DFT results

When SiH2OH bound to the silicon-terminated (10-11) face of hexagonal-phase MoSi2 is calculated with rev-vdW-DF2 (remark: this method missed its lab check; the surface itself rearranges; some starts fell apart, so it may be short-lived), the formation energy (against H2O(g), SiH4(g) and H2(g)) is -1.87 eV. We ran RPBE//rev-vdW-DF2 on CHCHCHCHCHO adsorbed on the Ru(0001) surface (remark: the same calculation in rev-vdW-DF2 missed its lab check) and found that its formation energy (against CH4(g), H2O(g) and H2(g)) is 6.27 eV. When F interstitial in an amorphous Ga-Zn mixed oxide (Ga:Zn = 1:1 by moles of metal) (fluoride site at q = -1, F–Zn bond lengths 1.87 and 2.02 Å, Fermi level at the CBM, referenced to ½F2) is calculated with HISS (remark: a learned potential made the glass; not checked against measurements; one site in one model), the formation energy (charge -1) is -4.78 eV. We ran DFT (r2SCAN) on N2 as a molecular interstitial in an amorphous oxide with cation composition In:Ga = 1:1 (at a void-edge site hosting molecular N2 at q = 0, neither N coordinated to a metal, EF = EC, N2 gas reference) (remark: a learned potential made the glass; not checked against measurements; without dispersion; one site in one model) and found that its formation energy (charge 0) is 0.86 eV. When a neutral lattice vacancy in Cu (space group Fm-3m, cubic) is calculated with RPBE on r2SCAN geometries (remark: not checked against measurements), the formation energy is 0.96 eV. We ran HSE06 (relaxed in HSE06) on O interstitial in amorphous In-Ga-Zn-O (In:Ga:Zn = 3:1:1) (at a site where it rests at charge 0 as a peroxide ion, with O bonded to In at 2.26 Å, In at 2.29 Å, In at 2.31 Å, and O bonded to In at 2.27 Å, In at 2.28 Å, Fermi level at the conduction band minimum, against ½O2) (remark: a learned potential made the glass; not checked against measurements, and a related check on crystals missed; one site in one model) and found that its formation energy (charge 0) is 0.51 eV, its formation energy (charge -1) is 0.49 eV and its formation energy (charge -2) is 0.11 eV. We ran optB88-vdW//rev-vdW-DF2 on Ta(NH)Cl4 adsorbed on N-terminated ε-TaN(10-11) (remark: the same calculation in rev-vdW-DF2 missed its lab check; a bond is so stretched that an adsorbate may be little more than its pieces; some starts fell apart, so it may be short-lived) and found that its formation energy (against Ta(s), HCl(g), NH3(g) and H2(g)) is -8.89 eV. When O2 as a molecular interstitial in an amorphous oxide with cation composition In:Zn = 1:3 (at a site beside a void where it rests at charge 0 as a triplet O2 molecule, with O bonded to Zn at 2.23 Å, and O bonded to In at 2.48 Å, Fermi level at the conduction band minimum, against O2 gas) is calculated with DD-PBE0 (remark: a learned potential made the glass; not checked against measurements, and a related check on crystals missed; without dispersion; one site in one model), the formation energy (charge 0) is 1.99 eV, the formation energy (charge -1) is 0.47 eV and the formation energy (charge -2) is 0.00 eV. When a neutral Ti vacancy in Ti5Si3 (space group P63/mcm) (rich limits set by the pure elements or spontaneous vacancies, ignoring other compounds) is calculated with DFT (r2SCAN) (remark: not checked against measurements), the formation energy (Ti-rich) is 2.87 eV and the formation energy (Si-rich) is 1.56 eV. We ran DFT (r2SCAN) on a-InGaZnO (In:Ga:Zn = 1:3:2) with one O atom replaced by Cl (on a threefold O site with Ga (1.84, 1.85 Å) and Zn (1.99 Å) neighbors in the defect-free host, Fermi energy at the conduction band edge, with respect to ½Cl2 and ½O2) (remark: a learned potential made the glass; not checked against measurements; one site in one model) and found that its formation energy (charge +1) is 1.91 eV. We ran optB88-vdW//rev-vdW-DF2 on adsorbed SiBr2CH3 on Si-terminated tetragonal WSi2(112) (remark: the same calculation in rev-vdW-DF2 missed its lab check; some starts fell apart, so it may be short-lived) and found that its formation energy (against CH4(g), SiH4(g), HBr(g) and H2(g)) is -2.80 eV. We ran r2SCAN+rVV10//rev-vdW-DF2 on the Si-terminated TiSi(210) slab with SiH2I adsorbed (bulk axes b < c < a) (remark: the same calculation in rev-vdW-DF2 missed its lab check; some starts fell apart, so it may be short-lived) and found that its formation energy (against SiH4(g), HI(g) and H2(g)) is -2.15 eV.